## Ca<sub>2</sub>Ga<sub>7</sub>Pt in P-4m2
DFT (r2SCAN) results
field gradient Vzz (Pt): -12.2 ×10²¹ V/m²
field gradient's asymmetry (Pt): 0.00

## SrCa2PdPt6B2 in R-3m
DFT (r2SCAN) results
field gradient Vzz (Pt): -21.6 ×10²¹ V/m²
field gradient's asymmetry (Pt): 0.39
field gradient Vzz (B): -0.24 ×10²¹ V/m²
quadrupole coupling size (B): 0.234 MHz
highest NQR line (B): 0.117 MHz

## AgAu<sub>2</sub>Mg<sub>8</sub> in Immm
DFT (r2SCAN) results
field gradient Vzz (Au): -4.12 ×10²¹ V/m²
field gradient's asymmetry (Au): 0.56
quadrupole coupling size (Au): 54.5 MHz
highest NQR line (Au): 28.6 MHz

## Mg2AuGa2 in C2/m
DFT (r2SCAN) results
field gradient Vzz (Au): -13.7 ×10²¹ V/m²
field gradient's asymmetry (Au): 0.47
quadrupole coupling size (Au): 181 MHz
highest NQR line (Au): 93.8 MHz

## Ga<sub>3</sub>PtZr<sub>2</sub> in Fmmm
DFT (r2SCAN) results
field gradient Vzz (Pt): 15.1 ×10²¹ V/m²
field gradient's asymmetry (Pt): 0.22

## V2Rh3Pt3 in P-6m2
DFT (r2SCAN) results
field gradient Vzz (Pt): 4.22 ×10²¹ V/m²
field gradient's asymmetry (Pt): 0.74

## Mg2HgCdS4 in I-42m
DFT (r2SCAN) results
field gradient Vzz (Hg): -2.57 ×10²¹ V/m²
field gradient's asymmetry (Hg): 0.00

## IrRhSi<sub>2</sub>Sr in I-4m2
DFT (r2SCAN) results
field gradient Vzz (Ir): 2.50 ×10²¹ V/m²
field gradient's asymmetry (Ir): 0.00
quadrupole coupling size (Ir): 49.3 MHz
highest NQR line (Ir): 24.6 MHz

## AuHf<sub>2</sub>NTi in P4/mmm
DFT (r2SCAN) results
field gradient Vzz (Hf): -26.3 ×10²¹ V/m²
field gradient's asymmetry (Hf): 0.09
quadrupole coupling size (Hf): 2145 MHz
highest NQR line (Hf): 459 MHz

## AuNi<sub>2</sub>PtSc<sub>4</sub> in R-3m
DFT (r2SCAN) results
field gradient Vzz (Au): -1.46 ×10²¹ V/m²
field gradient's asymmetry (Au): 0.00
quadrupole coupling size (Au): 19.3 MHz
highest NQR line (Au): 9.67 MHz

## BiHgI in C2/m
r²SCAN+rVV10 results
field gradient Vzz (Hg): -24.4 ×10²¹ V/m²
field gradient's asymmetry (Hg): 0.97

## AuFeZr<sub>2</sub> in P4/mmm
DFT (r2SCAN) results
field gradient Vzz (Au): -16.1 ×10²¹ V/m²
field gradient's asymmetry (Au): 0.00
quadrupole coupling size (Au): 213 MHz
highest NQR line (Au): 106 MHz